PtGaSi [P4/nmm], (101) surface; RPBE; E<sub>ads</sub>(H) from RPBE: -0.18 eV; DFT-RPBE CO adsorption energy: -0.33 eV; E<sub>ads</sub>(H) − E<sub>ads</sub>(CO) (RPBE): 0.15 eV
rammelsbergite (NiAs<sub>2</sub>), (1 0 1) facet; RPBE; E<sub>ads</sub>(H) from RPBE: 0.19 eV
PdZn<sub>3</sub>(1 1 2) slab [I4/mmm, #139], slab: large; RPBE; E<sub>ads</sub>(H) from RPBE: 0.13 eV; DFT-RPBE CO adsorption energy: -0.44 eV; E<sub>ads</sub>(H) − E<sub>ads</sub>(CO) (RPBE): 0.58 eV
Mg<sub>32</sub>OTe<sub>31</sub>(1 1 0) slab [P-43m, #215]; RPBE; E<sub>ads</sub>(H) from RPBE: 1.29 eV